Calculated properties

CsPaB2O6 [Pmn21] | r2SCAN meta-GGA | net spin moment: 0.0 Bohr magnetons per atom
α-lithium metaaluminate | BSE on r2SCAN | X-ray linear dichroism (XLD) at the lithium K edge: 13.700 Mb | BSE core-exciton binding energy of the first Li K-edge peak: 0.6 eV
Na4Si5O12 [Ima2] | r2SCAN+rVV10 | mass density: 2.51 g/cm³ | signed distance to the hull of all other phases (positive above): 24 meV per atom | energy of cohesion: 5.77 eV per atom
Na3MgPd2Cd4 [P4/mbm] | r2SCAN meta-GGA | width of the hyperbolic energy window: 0.00 eV | chroma C*: 7 | color coordinate L*: 90 | colour coordinate a*: 1 | CIELAB yellow-blue coordinate b*: 6 | lowest plasma energy E_p over electric-field directions: 4.10 eV
LiIn2SbO6 [R3] | r2SCAN meta-GGA | mass density: 6.36 g/cm³ | energy of cohesion: 4.41 eV per atom
PbNi2I3Cl3 [P3] | r2SCAN+rVV10 | mass density: 5.08 g/cm³ | signed distance to the hull of all other phases (positive above): 106 meV per atom | energy of cohesion: 3.12 eV per atom
NaMoO3F [P21/m] | the Bethe-Salpeter equation (on r2SCAN's bands) | S_1 exciton binding energy (BSE): 2.442 eV | energy of the first bright exciton relative to the lowest singlet exciton: 994 meV | offset above S_1 of the lowest singlet exciton that is not optically dark: 0.000 meV | total oscillator strength f_tot of the first bright exciton: 2.08 per nm³ | lowest bright exciton oscillator strength for optimally polarised light: 6.2 per nm³ | exciton singlet–triplet splitting: 255.8 meV
CsAsH2 [Amm2] | r2SCAN+rVV10 | mass density: 3.81 g/cm³ | energy of cohesion: 2.47 eV per atom
Ca2Ni(CN2)N [Pmmm] | r2SCAN+rVV10 | E_form: -0.8 eV per atom
Cs3NaTiO4 [P213] | r2SCAN meta-GGA | average volume per atom: 24 Å³/atom
Li5Al6H4 [R-3m] | r2SCAN meta-GGA | mass density: 1.88 g/cm³ | signed distance to the hull of all other phases (positive above): 35 meV per atom | energy of cohesion: 2.83 eV per atom | density of states at the Fermi level: 0.16 per eV per atom
D022 niobium trialuminide | r2SCAN meta-GGA | mass density: 4.59 g/cm³ | signed distance to the hull of all other phases (positive above): -79 meV per atom | energy of cohesion: 4.79 eV per atom | density of states at the Fermi level: 0.13 per eV per atom [observed: NbAl3 (DO22, I4/mmm): density 4.5 g/cm³ (approximate)]
KCuZrSe3 [Cmcm] | r2SCAN meta-GGA | mass density: 4.90 g/cm³ | signed distance to the hull of all other phases (positive above): -57 meV per atom | energy of cohesion: 4.33 eV per atom
ThBe2H2 [P-3m1] | r2SCAN meta-GGA | minimum over directions of the r2SCAN phonon-limited resistivity ρ at 300 K: 15.50 μΩ-cm | resistivity anisotropy ρ_max/ρ_min (r2SCAN): 1.68 | phonon contribution to the resistivity at 77 K (Ziman formula, r2SCAN meta-GGA): 1.71 μΩ-cm | temperature coefficient of the phonon-limited resistivity at 300 K: 0.49 % per K | Drude mean free time of electrons at 300 K from the r2SCAN functional: 50.7 fs | Drude plasma frequency calculated with r2SCAN: 2.13 eV
NaZn2InTe4 [Pmn21] | r2SCAN meta-GGA | net spin moment: 0.0 Bohr magnetons per atom
CoNiBeSi2 [P3m1] | GGA-PBEsol | room-temperature resistivity: 7 μΩ-cm
Li5ScCl8 [Cmmm] | r2SCAN meta-GGA | electronic dielectric constant: 2.91 | lowest optic-mode frequency ω_opt,min: 73 cm-1 | highest zone-centre vibrational frequency including the LO shift: 408 cm-1 | maximum refractive index n over all polarization directions: 1.72 | maximum principal-axis Born charge Z* for Sc: 3.48 e
Cs3Hg2Cl7 [I4/mmm] | r2SCAN+rVV10 | net spin moment: 0.0 Bohr magnetons per atom
Os3RhSi4 [Im-3m] | r2SCAN meta-GGA | average volume per atom: 13 Å³/atom
LiBi2Sb [P4/mmm] | r2SCAN+rVV10 | average volume per atom: 28 Å³/atom
CsInW2O8 [P-3] | r2SCAN meta-GGA | average volume per atom: 20 Å³/atom
PdPtSBr2 [Cm], temperature: 300, bands: hse06, carriers: electrons, doping: 19 | derived from HSE06 and from r2SCAN's bands fitted to HSE06's (with spin-orbit coupling) | theoretical fundamental gap including spin–orbit effects: 1.56 eV
K2TeSe4 [C2/m] | r2SCAN+rVV10 | ε(0): 16
Nb4TcSb [P3m1] | r2SCAN meta-GGA | α²F-weighted log-average phonon energy from r2SCAN: 14.0 meV | clean-limit London penetration depth (r2SCAN): 79 nm | intrinsic coherence length ξ_0 from r²SCAN: 138 nm | spread of SC gap Δ(k) over the FS, r2SCAN: 39 % | r2SCAN product λ⟨ω²⟩ of EPC constant and mean square phonon frequency: 177 meV²